1. AgLiO₄Rb₂Th (space group Cm, No. 8): DFT-PBEsol (remark: doubtful: the cell and its end members may not have kept one structure) ΔE_mix vs. C2/m Rb₂Li₂ThO₄ and C2/m Rb₂Ag₂ThO₄ 15.74 meV atom⁻¹